Task: estimate the rev-vdW-DF2//r2SCAN+rVV10 result for the reaction O-H* + Hf(NEtMe)4 → O-Hf(NEtMe)3* + HNEtMe (Hf(NEtMe)4 = tetrakis(ethylmethylamido)hafnium) on amorphous HfO2 with 6.7 OH/nm² (surface cell area 1.19 nm²) (remark: not checked against measurements; crowded by its periodic images; one patch of a glass that a learned potential made).
Answer: reaction energy (from the separated reactants to the separated products) -1.95 eV

Q: What does transition-state theory on rev-vdW-DF2//r2SCAN+rVV10 give for the reaction O-H* + HfCp(OMe)3 → O-Hf(C5H5)(OMe)2* + MeOH (HfCp(OMe)3 = (cyclopentadienyl)trimethoxohafnium) on OH-terminated disordered RuO2 layer on Ru(0001) at 3.8 OH/nm², modelling native ruthenium oxide (1.57 nm² slab cell, gas phase at 10 Pa) (remark: this method missed its lab check on sticking probabilities; a by-product's leaving isn't counted; a structure isn't fully relaxed; assumes that the by-product leaves before the product settles; includes a change of the surface's moments; includes a rearrangement of the surface; its electronic state is in doubt; no saddle was found; one patch of a glass that a learned potential made; the path is probably at a poor site; with estimated vibrations)?
A: The log10 of the net rate per site in s⁻¹, ignoring competing reactions (150 °C) is -0.4, the log10 of the net rate per site in s⁻¹, ignoring competing reactions (250 °C) is 2.0, the log10 of the net rate per site in s⁻¹, ignoring competing reactions (350 °C) is 1.4 and the log10 of the net rate per site in s⁻¹, ignoring competing reactions (450 °C) is 0.9.